At the harmonic transition-state theory on rev-vdW-DF2 level, the reaction MoO(acac)2(OH)* → MoO(acac)2* + OH* on Mo(321) (acac: acetylacetonate) (remark: this method missed its lab check on barriers) shows a log10 of the forward rate constant in s⁻¹ (200 °C) of 9.6, a log10 of the forward rate constant in s⁻¹ (300 °C) of 10.1, a log10 of the forward rate constant in s⁻¹ (400 °C) of 10.4 and a log10 of the backward rate constant in s⁻¹ (300 °C, per site at unit coverages) of 3.1.
According to harmonic transition-state theory on optB88-vdW//rev-vdW-DF2, the splitting of cyclo[CH<sub>2</sub>CH<sub>2</sub>CH<sub>2</sub>CHCHCH] into cyclohexa-1,3-diene and atomic hydrogen on ruthenium (10-11) (all species adsorbed) (chd: 1,3-cyclohexadiene) (remark: the same calculation in rev-vdW-DF2 missed its lab check on barriers) has a log10 of the forward rate constant in s⁻¹ (200 °C) of 13.0, a log10 of the forward rate constant in s⁻¹ (300 °C) of 13.1, a log10 of the forward rate constant in s⁻¹ (400 °C) of 13.1 and a log10 of the backward rate constant in s⁻¹ (300 °C, per site at unit coverages) of 8.5.
At the harmonic transition-state theory on r²SCAN+rVV10//rev-vdW-DF2 level, the dissociation step N<sub>2</sub>H<sub>4</sub>(ad) → 2 NH<sub>2</sub>(ad) on Rh(111) initially covered with 1.9 × 10¹⁴ acac per cm² (1.57 nm² cell, acac: acetylacetonate) (remark: the same calculation in rev-vdW-DF2 missed its lab check on clean surfaces' barriers; the slab's lower magnetic state isn't used) shows a log10 of the forward rate constant in s⁻¹ (200 °C) of 5.8, a log10 of the forward rate constant in s⁻¹ (300 °C) of 7.2, a log10 of the forward rate constant in s⁻¹ (400 °C) of 8.2 and a log10 of the backward rate constant in s⁻¹ (300 °C, per site at unit coverages) of -1.8.
At the harmonic transition-state theory on rev-vdW-DF2 level, CH<sub>3</sub>C(CH<sub>3</sub>)NH* → CH<sub>3</sub>C(CH<sub>3</sub>)N* + H* on the Si-terminated (10-11) surface of hexagonal MoSi<sub>2</sub> (remark: this method missed its lab check on barriers) shows a log10 of the forward rate constant in s⁻¹ (200 °C) of 4.6, a log10 of the forward rate constant in s⁻¹ (300 °C) of 6.4, a log10 of the forward rate constant in s⁻¹ (400 °C) of 7.7, a log10 of the backward rate constant in s⁻¹ (300 °C, per site at unit coverages) of 2.5 and a log10 of the reaction probability per collision from the gas (300 °C) of 0.0.